Simulation summary

With r2SCAN ΔSCF, we obtain for an added C atom (bonded to 1 Ti at 1.95 Å and 3 Hf at 2.07 to 2.19 Å; 2.1 Å into the monoclinic HfO2(010) from the electrode's outer plane) at interstitial C (2.1 Å into the monoclinic HfO2(010) from the electrode's outer plane) in a stack of TiN(001)/m-HfO2(010)/TiN(001) stack (remark: atoms' shifts narrowly missed their lab check; one small model of the interface; the stack has a lower, rebuilt form; includes a wider rearrangement of the stack; atoms move off their sites; the oxide's binding energies are probably too high) a Fermi-level-referenced C 1s binding energy (calibrated with one measured line) of 281.04 eV. Calculations on an added C atom (bonded to 3 O at 1.26 to 1.30 Å; 0.2 Å into the amorphous In3GaZn2O8 from the interface) at C on O's site with added H (charge +7; 0.6 Å into the amorphous In3GaZn2O8 from the interface) in a stack of amorphous Al2O3 on amorphous In3GaZn2O8 with HSE06 ΔSCF (remark: atoms' shifts narrowly missed their lab check; one small model of the interface; includes a wider rearrangement of the stack; an unsure alignment; atoms move off their sites) yield a C 1s core-level binding energy referenced to the a-In3GaZn2O8 VBM (calibrated against one experimental line) of 288.58 eV. With PBEsol ΔSCF on r2SCAN+rVV10 geometries, we obtain for a C atom (in C6H16O4V; bonded to H, O and 2 C; one of 2 alike) of the adsorbed product of the step O-VO(OiPr)2* + H2O → O-V(OH)2(OiPr)2* (earlier: VO(OiPr)3 binds at O-H and loses OiPr as iPrOH) on low-cristobalite SiO2 (101) facet terminated by single silanols at 4.9/nm² (0.61 nm⁻² coverage) (remark: its lab check passed, but had no case like this; the product may have lower forms) a C 1s binding energy (referenced to the vacuum level of the adsorbate-free surface, calibrated to one measured line) of 292.01 eV. Calculations on a C atom (bonded to 3 H and Al; C-Al 1.95 Å) of intact adsorbed AlMe3 on clean monoclinic HfO2(001) surface (0.95 nm⁻² coverage) with r2SCAN ΔSCF on r2SCAN+rVV10 geometries (remark: its lab check passed, but had no case like this; the surface is metastable, as it has a lower form; at best metastable, as a reacted form is lower) yield a C 1s binding energy (referenced to the vacuum level of the adsorbate-free surface, calibrated to one measured line) of 288.45 eV.